At the r2SCAN level, Mg2Sr2SiGe (P4mm) (-2.25% uniaxial deformation along [110]) shows a N(E) within ~0.2 eV of EF of 0.045 states/eV per atom, an energy relative to the unstrained structure of 3.604 meV per atom and a tension-positive uniaxial stress of -2.018 GPa. According to r2SCAN, Ti2Ta2CN (P-3m1) has a heat of formation of -1.07 eV/atom. At the r2SCAN level, zinc blende InSb (+2% uniaxial deformation along [110]) shows a lowest zone-centre optic mode frequency (negative when imaginary) of 170.2 1/cm, a Tr(κL)/3 at 300 K of 15.55 W/(m K) and a directionally averaged lattice thermal conductivity at 300 K without isotope scattering of 15.66 W/(m K). When InSb (F-43m) is measured, the thermal conductivity is 18 W/(m K) (1e+17 carriers per cm³, 273 K, n-type). According to PBEsol, TaScMg (I4mm) has a calculated electronic band gap of 0.00 eV.